Computed values

RhZn15 [P-6m2] by r2SCAN meta-GGA → permittivity at 633 nm (ε1) -8.1, permittivity at 633 nm (ε2) 31